First-principles data

Task: estimate the r²SCAN+rVV10 result for UAsTe (space group P4/nmm).
Answer: DOS at E_F with SOC 0.71 per eV per atom

Task: estimate the r2SCAN result for Zn₂PdCa (space group Pnma).
Answer: imaginary dielectric function ε_2 (interband only) at 3 eV 7.6 and imaginary dielectric function ε_2 (interband only) at 5 eV 4.6

Q: What does r²SCAN+rVV10 give for C2H2F3KO4S (space group P21/c)?
A: The absolute value of eQV_zz/h at the sulfur nucleus is 10.6 MHz and the highest pure quadrupole resonance frequency of sulfur is 5.30 MHz.

Task: estimate the r²SCAN+rVV10 result for Bi₂Pb₂S₅ (space group P3̄m1).
Answer: volume 26 Å^3/atom

Task: estimate the r²SCAN+U+rVV10 result for RbTiI3 (space group P1).
Answer: effective mass m_n* for electrons 2° away from the a axis 37 m0

Task: estimate the r2SCAN result for HfSrNa₂S₄ (space group P2/m).
Answer: calculated E_g (direct) 1.66 eV and calculated E_gap with SO coupling 1.66 eV

Q: What does r²SCAN+rVV10 shifted to the HSE06 gap give for C₈H₆Cl₄CuN₄ (space group P2₁/c)?
A: The refractive index (589 nm, nearly ⊥ bc plane) is 1.67, the refractive index n for 589 nm light polarised at 5° to the c axis is 1.90 and the index of refraction for b-polarized light (589 nm) is 1.99.

Q: What does r2SCAN give for GeF3 (space group P42/mcm)?
A: The minimum Ge–F interatomic distance is 1.79 Å.

Task: estimate the r2SCAN result for CrMo₄Ti (space group C2/m).
Answer: 11 component of the elastic stiffness tensor in Voigt notation 315 GPa, 12 component of the elastic stiffness tensor in Voigt notation 168 GPa, 13 component of the elastic stiffness tensor in Voigt notation 140 GPa, 22 component of the elastic stiffness tensor in Voigt notation 324 GPa, 23 component of the elastic stiffness tensor in Voigt notation 120 GPa and 33 component of the elastic stiffness tensor in Voigt notation 364 GPa

Task: estimate the r2SCAN result for Fr2RaNb2O7 (space group C2/m).
Answer: CBM effective mass 1.10 m0

Task: estimate the r²SCAN+rVV10 result for GaDyTl₂I₆ (space group R3).
Answer: effective mass of conduction electrons within the a–b plane 1.6 m0 and conduction-band effective mass along c 0.82 m0

Q: What does r2SCAN give for PtZrSi₃ (space group P2/m)?
A: The volume is 17 Å^3/atom.

Task: estimate the r²SCAN shifted to the HSE06 gap result for La₅O₁₀Se₂Cl₃ (space group C2/m).
Answer: refractive index n for 589 nm light polarised at 28° to the c axis 1.87, index of refraction for b-polarized light (589 nm) 1.93 and index of refraction at 26° to the a-axis for a wavelength of 589 nm 1.97

Task: estimate the r2SCAN result for ScAgAl (space group P-62m).
Answer: electric field gradient (EFG) V_zz at scandium nuclei 0.86 ×10²¹ V/m², (V_xx − V_yy)/V_zz at the Sc site 0.39, absolute value of eQV_zz/h at the scandium nucleus 4.57 MHz, highest pure quadrupole resonance frequency of scandium 0.963 MHz, electric field gradient (EFG) V_zz at aluminum nuclei 1.31 ×10²¹ V/m² and (V_xx − V_yy)/V_zz at the Al site 0.92

Task: estimate the r²SCAN shifted to the HSE06 gap result for Rh₂MgSe₄ (space group Fd3̄m).
Answer: n(0) 3.28, ε_∞ 10.7, index of refraction n for 589 nm light 4.37, direct optical absorption onset E_onset at 1 μm⁻¹ 1.81 eV, calculated E_onset − E_g 0.24 eV and direct optical absorption onset E_onset at 10 μm⁻¹ 2.11 eV

Task: estimate the r2SCAN result for GaCa₄P (space group P4/mmm).
Answer: modulus of rigidity (G) 22.7 GPa, Young's modulus E 56.5 GPa, Poisson ratio (ν) 0.24, theoretical density 2.43 g/cc, bulk modulus B 36.5 GPa and universal anisotropic index 0.85